Calculated properties

Crystal & System & Method & Remark & Result \\
\hline
B3-type AlN with cation-site occupancies of 12.5% In and 12.5% Y & stress-free, one quasi-random Al36In6Y6N48 cell & DFT (LDA) & not checked against measurements & a lattice parameter 4.517 angstrom \\
wurtzite GaN with Zn on 12.5% of the cation sites and Ge on 12.5% of the cation sites & stress-free, one quasi-random Ga36Zn6Ge6N48 cell & DFT (LDA) & not checked against measurements & a lattice parameter 3.155 angstrom; c-axis lattice parameter 5.147 angstrom \\
(Ca, Zr) co-doped layered hexagonal GaN with 16.7% Ca and 16.7% Zr on the cation sites, layers held flat & clamped to the wurtzite phase's (0001) plane at +2% biaxial strain, one quasi-random Ga32Ca8Zr8N48 cell & DFT (LDA) & not checked against measurements & a lattice parameter 3.392 angstrom; c-axis lattice parameter 4.773 angstrom \\
BaTiO$_{3}$ perovskite, Ba site shared with 1 Bi and 1 K per 8 formula units & lowest arrangement found, stress-free, space group Cm, pseudocubic axes a ≤ b ≤ c & r2SCAN+rVV10 & not checked against measurements; functionals give different space groups & unit cell parameter a 3.941 angstrom; b lattice parameter 3.941 angstrom; c-axis lattice constant 4.116 angstrom; volume per formula unit 63.93 Å^3; average cation–anion–cation bond angle between linked octahedra 170.1 deg \\
rock salt GaN with Be on 16.7% of the cation sites and Si on 16.7% of the cation sites & stress-free, one quasi-random Ga32Be8Si8N48 cell & DFT-PBEsol & not checked against measurements & a lattice parameter 4.151 angstrom \\
Be/Si co-doped rocksalt GaN with 12.5% Be and 12.5% Si on the cation sites & stress-free, one quasi-random Ga36Be6Si6N48 cell & DFT (LDA) & not checked against measurements & a lattice parameter 4.132 angstrom \\
anatase-type TiO$_{2}$ containing 1 interstitial Li and 1 Ti-site Sc for every 16 formula units & lowest arrangement found, stress-free, space group Pmm2, the ideal anatase cell's axes a ≤ b & DFT-PBEsol & not checked against measurements & unit cell parameter a 3.794 angstrom; b lattice parameter 3.808 angstrom; c-axis lattice constant 9.528 angstrom; volume per formula unit 34.42 Å^3 \\
(Zn, Hf) co-doped layered hexagonal Al$_{0.75}$Sc$_{0.25}$N with 8.33% Zn and 8.33% Hf on the cation sites, layers held flat & stress-free, one quasi-random Al28Sc12Hf4Zn4N48 cell & DFT-PBEsol & not checked against measurements & a lattice parameter 3.448 angstrom; c-axis lattice parameter 4.330 angstrom \\
FE-phase HfO$_{2}$ (Pca21) with [La] = 12.5% of cation sites, compensating [V_O] = 3.12% of O sites and the dopants filling consecutive cation c-planes one by one & stress-free, Hf28La4O62 cell & r2SCAN+rVV10 & not checked against measurements; the polar phase is strongly distorted & a lattice parameter 5.249 angstrom; unit-cell parameter b 5.117 angstrom; c-axis lattice parameter 5.116 angstrom \\
rock salt ZnO with S on 8.33% of the anion sites & stress-free, Zn48O44S4 cell & r2SCAN+rVV10 & not checked against measurements & a lattice parameter 4.337 angstrom \\
layered hexagonal (held flat) GaN with Zn on 16.7% of the cation sites and Hf on 16.7% of the cation sites & clamped to the wurtzite phase's (0001) plane at +2% biaxial strain, one quasi-random Ga32Zn8Hf8N48 cell & DFT-PBEsol & not checked against measurements & a lattice parameter 3.326 angstrom; c-axis lattice parameter 4.831 angstrom \\
layered hexagonal (held flat) AlN with Be on 25% of the cation sites and Ti on 25% of the cation sites & stress-free, one quasi-random Al24Be12Ti12N48 cell & DFT (LDA) & not checked against measurements & a lattice parameter 3.227 angstrom; c-axis lattice parameter 4.171 angstrom \\
8-formula-unit BaTiO$_{3}$ perovskite supercell with 6 Y substituted for Ba and 6 Al for Ti & one quasi-random cell, stress-free, space group Cc, pseudocubic axes a ≤ b ≤ c & DFT-PBEsol & not checked against measurements & unit cell parameter a 3.756 angstrom; b lattice parameter 3.777 angstrom; c-axis lattice constant 3.777 angstrom; volume per formula unit 53.58 Å^3 \\
(001) CaTiO$_{3}$/CaZrO$_{3}$ perovskite SL & 1 and 1 cation planes in turn, stress-free, space group P21, pseudocubic axes a ≤ b & r2SCAN+rVV10 & not checked against measurements & unit cell parameter a 3.909 angstrom; b lattice parameter 3.919 angstrom; c-axis lattice constant 3.907 angstrom; volume per formula unit 59.82 Å^3; average cation–anion–cation bond angle between linked octahedra 148.9 deg; maximum absolute deviation of the lattice angles α, β, γ from 90° 1.6 deg \\
rutile TiO$_{2}$ with 3 Ti replaced by V and 1 by Li in a supercell of 16 formula units & lowest arrangement found, stress-free, space group P1, the ideal rutile cell's axes a ≤ b & DFT-PBEsol & not checked against measurements & unit cell parameter a 4.595 angstrom; b lattice parameter 4.596 angstrom; c-axis lattice constant 2.925 angstrom; volume per formula unit 30.88 Å^3; maximum absolute deviation of the lattice angles α, β, γ from 90° 0.7 deg \\
rutile TiO2 with 1 Nd for Ti and 1 interstitial H in 16 formula units & lowest arrangement found, stress-free, space group P1, the ideal rutile cell's axes a ≤ b & r2SCAN+rVV10 & not checked against measurements; the rutile cell is partly reconstructed; the rutile cell can't hold a distortion that may lower it & unit cell parameter a 4.590 angstrom; b lattice parameter 4.665 angstrom; c-axis lattice constant 3.009 angstrom; volume per formula unit 32.22 Å^3; maximum absolute deviation of the lattice angles α, β, γ from 90° 1.0 deg \\
Ce-doped rutile TiO$_{2}$ (1 Ce replacing Ti in 16 formula units) & stress-free, space group Cm, the ideal rutile cell's axes a ≤ b & DFT-PBEsol & not checked against measurements; the rutile cell can't hold a distortion that may lower it; its symmetry isn't settled & unit cell parameter a 4.622 angstrom; b lattice parameter 4.622 angstrom; c-axis lattice constant 2.993 angstrom; volume per formula unit 31.97 Å^3; maximum absolute deviation of the lattice angles α, β, γ from 90° 0.5 deg \\
perovskite BaTiO$_{3}$ with 1 Al substituting for Ti and 1 H interstitial per 8 formula units & lowest arrangement found, stress-free, space group P1, pseudocubic axes a ≤ b ≤ c & r2SCAN+rVV10 & not checked against measurements & unit cell parameter a 3.950 angstrom; b lattice parameter 4.023 angstrom; c-axis lattice constant 4.028 angstrom; volume per formula unit 64.01 Å^3; average cation–anion–cation bond angle between linked octahedra 173.4 deg; maximum absolute deviation of the lattice angles α, β, γ from 90° 0.2 deg \\
layered hexagonal (held flat) BeO with Zn on 16.7% of the cation sites & stress-free, one quasi-random Be40Zn8O48 cell & r2SCAN+rVV10 & not checked against measurements & a lattice parameter 2.788 angstrom; c-axis lattice parameter 5.107 angstrom \\
Be/Ge co-doped rocksalt GaN with 12.5% Be and 12.5% Ge on the cation sites & stress-free, one quasi-random Ga36Be6Ge6N48 cell & r2SCAN+rVV10 & not checked against measurements & a lattice parameter 4.198 angstrom \\
Mg/Ge co-doped rocksalt GaN with 8.33% Mg and 8.33% Ge on the cation sites & stress-free, one quasi-random Ga40Mg4Ge4N48 cell & DFT-r2SCAN & not checked against measurements & a lattice parameter 4.223 angstrom \\
B3-type AlN with cation-site occupancies of 4.17% Be and 4.17% Ti & stress-free, one quasi-random Al44Be2Ti2N48 cell & r2SCAN+rVV10 & not checked against measurements & a lattice parameter 4.362 angstrom \\
B3-type GaN with cation-site occupancies of 16.7% Be and 16.7% Ge & stress-free, one quasi-random Ga32Be8Ge8N48 cell & r2SCAN+rVV10 & not checked against measurements & a lattice parameter 4.397 angstrom \\
layered hexagonal AlN held planar, containing substitutional oxygen on 6.25% of anion sites compensated by vacancies on 2.08% of cation sites & clamped to the wurtzite phase's (0001) plane at -2% biaxial strain, Al47N45O3 cell & DFT-r2SCAN & not checked against measurements & a lattice parameter 3.046 angstrom; c-axis lattice parameter 4.522 angstrom \\